Computed values

| crystal | case | theory | remark | result |
|---|---|---|---|---|
| reaction Ti(C2H5)CpCl2* → TiCpCl2* + C2H5* on Al-terminated Al3Ti(110) | - | harmonic transition-state theory on rev-vdW-DF2 | this method missed its lab check on barriers; a bond is so stretched that an adsorbate may be little more than its pieces; the barrier may be far too high, as the path may not begin at the reactant's lowest pose | log10 k_fwd (s⁻¹) at 200 °C 2.2; log10 k_fwd (s⁻¹) at 300 °C 4.1; log10 k_fwd (s⁻¹) at 400 °C 5.4 |
| gas-phase dissociative ionization e⁻ + InMe3(CO) → InMe3⁺ + CO + 2 e⁻ | - | ωB97M-V//ωB97X-D3(BJ) | not checked against measurements | 0 K thermochemical threshold energy 8.23 eV |
| Nd-doped wurtzite GaN with Nd on 8.33% of cation sites | 0 GPa, Ga44Nd4N48 quasirandom supercell, single configuration | r2SCAN+rVV10 | not checked against measurements | a lattice parameter 3.242 Å; c-axis lattice parameter 5.236 Å |
| Ta(NMe2)5 adsorbed on Si(100)-(2×1), with one OH and one H on each dimer, and every OH on the same side of the row | coverage 0.85 × 10¹⁴ cm⁻², molecular state | RPBE-D3//r2SCAN+rVV10 | not checked against measurements | adsorption energy E_ads (negative = exothermic) -0.68 eV |
| Cu(111) (clean surface) | reaction [C2F3O2]* + HfCp(NMe2)3 → NMe2* + [C2F3O2]Hf(C5H5)(NMe2)2* (HfCp(NMe2)3 = (cyclopentadienyl)tris(dimethylamido)hafnium) at a full inhibitor layer of CF3COOH (bound by CF3COOH → C2O2F3* + ½ H2; 6.1 per nm²), A = 1.48 nm², P = 10 Pa | transition-state theory on optB88-vdW//r2SCAN+rVV10 | not checked against measurements; a surface atom is drawn up, over an unknown barrier; an unconfirmed saddle; its electronic state is in doubt; the adsorbed precursor is ionized, so this holds only at about one per cell; with estimated vibrations | Arrhenius activation energy of the reaction from the adsorbed state at 250 °C 1.80 eV; decadic logarithm of the rate coefficient in s⁻¹ for reaction out of the adsorbed state at 250 °C -4.6; base-10 logarithm of the per-site forward rate in s⁻¹ at 250 °C, assuming no reverse reaction -7.7 |
| reduced-density amorphous InGaZnO4 (ρ = 5.24 g cm⁻³) | O atom (bonded to 1 In and 2 Ga; 2.94 Å from the defect) at an O vacancy holding one H (charge +1; as H on metal; the missing O was bonded to 2 Ga and 1 Zn; nearest metals Ga at 1.7 Å, Ga at 1.8 Å, Zn at 3.4 Å, Ga at 3.9 Å and In at 3.9 Å) | r2SCAN | not checked against measurements; a learned potential made the glass; without the cell's charged background, about 0.2 eV higher per unit of positive charge; with the core hole its sign may differ | initial-state O 1s core-level binding energy shift relative to the O average in the defect-free film 0.19 eV; defect-induced initial-state shift in the O 1s binding energy of the same atom 0.24 eV |
| aqueous conversion of [Ta(C2H4O2)(OH)3(H2O)] (distorted octahedral, singlet, ligand bound by 2 alcohol O) to [Ta(C2H5O2)(OH)4(H2O)] (octahedral, singlet, ligand bound by 1 alcohol O, protonated at alcohol O) | balanced by liquid water; ligand, in any protonation state: ethylene glycol | r2SCAN-D4/SMD//B3LYP-D4 with no outer waters | not checked against measurements | standard-state Gibbs free energy change (25 °C) 13.4 kJ/mol |
| fluorine–cadmium neutral-atom pair in isolation | most stable electronic state found, E = 0 for the dissociated atoms | scalar-relativistic Hartree-Fock | not checked against measurements | interatomic potential energy U(r) at r = 0.5 Å 867.5 eV; interatomic potential energy U(r) at r = 0.6 Å 481.8 eV; interatomic potential energy U(r) at r = 0.7 Å 282.8 eV; interatomic potential energy U(r) at r = 0.8 Å 172.6 eV; interatomic potential energy U(r) at r = 0.9 Å 108.2 eV; interatomic potential energy U(r) at r = 1 Å 69.13 eV |
| gas-phase reaction Ga(NEtMe) → GaH + MeN=CHMe | - | ωB97M(2)//PBE0-D3(BJ) | not checked against measurements | enthalpy change of the reaction at 298 K 159.8 kJ/mol |
| Q³ α-cristobalite SiO2(101) surface (4.9 SiOH nm⁻²) | band of the bend of CH bonded to two C and Hf (the 5th highest in wavenumber of 5 such; 3 modes per cell) at the reacting site before the step O-Hf(C5H5)(NMe2)2* → O-HfH(C5H5)(NMe2)* + MeN=CH2 (earlier: HfCp(NMe2)3 binds at O-H and loses NMe2 as HNMe2), slab model with a cell area of 1.6 nm² | r2SCAN+rVV10 | not checked against measurements | per-cell infrared absorption intensity for light polarized normal to the surface 41 km/mol |
| gaseous Zr(OtBu)3 | name: tris(tert-butoxo)zirconium | ωB97M-V//ωB97X-D3(BJ) | - | Zr 4d contribution to the orbital occupied by the extra electron at the optimized anion geometry 49 %; Zr 5s contribution to the orbital occupied by the extra electron at the optimized anion geometry 43 %; fraction of the relaxed anion's excess-electron orbital outside the occupied free-atom shells 5 %; rms radius of the added electron's orbital at the anion equilibrium geometry 2.4 Å |
| a-Al2O3 | reaction Al-O + CH3OH → Al-OCH3 + H-O of one molecule with one Al-O bond, one typical site: 1.91 Å bond, attacked Al with 5 O neighbors, leaving O with 4 Al neighbors, angles to the bond 91°, 92° and 156° | r2SCAN+rVV10 | not checked against measurements; a learned potential made the glass; other bonds change too; the search is unsure in glasses with a metal; includes a lasting rearrangement of the glass | pre-reactive complex energy relative to the separated reactants (free molecule and empty glass) 2.68 eV |
| gaseous CoO(OH)2 | name: dihydroxooxocobalt | ωB97M-V without VV10//ωB97X-D3(BJ) | - | electric dipole moment 0.33 D |
| second transition state in the aqueous cleavage of the Si-N bond of SiF-NH at a corner of the cage Si4(NH)6, whose other corners bear H (a cluster model of silicon nitride) by HF2⁻ | 3 further explicit waters, etchant at 1 mol/L, associative path; at this point: Si-N breaks | ωB97M-V/SMD//B3LYP-D4 | - | bond order (Wiberg) of the Si–N linkage to the departing fragment 0.18; intrinsic atomic orbital (IAO) charge on the Si center 1.90 e; IAO charge on the leaving N -1.00 e |
| brookite TiO2 with 1 Al for Ti and 1 P for Ti in 8 formula units | stress-free, lowest-energy arrangement identified | HSE06 on r2SCAN+rVV10 geometries | the same calculation in r2SCAN+rVV10 missed its lab check; the brookite cell is partly reconstructed; these methods wrongly put other TiO2 phases below rutile; the brookite cell's phonons weren't tested | E_rel (rutile reference) -62.2 meV per formula unit |
| gas-phase dissociative ionization e⁻ + MoCl5(NHtBu) → MoCl5⁺ + NHtBu + 2 e⁻ | - | ωB97M-V//ωB97X-D3(BJ) | not checked against measurements; the neutral has a lower form | 0 K thermochemical threshold energy 10.65 eV |